Computed values

rev-vdW-DF2 predicts that interstitial S in the Mo(111) subsurface (S in its lowest-energy position at 2.15–4.3 Å depth, 1.9 atoms nm⁻²) (remark: metastable, as a structure with a displaced host atom lies over 1 eV lower) has a vibrational frequency of S in the fixed host (lowest of three modes) of 340 cm⁻¹, a vibrational frequency of S in the fixed host (middle of three modes) of 355 cm⁻¹ and a vibrational frequency of S in the fixed host (highest of three modes) of 564 cm⁻¹.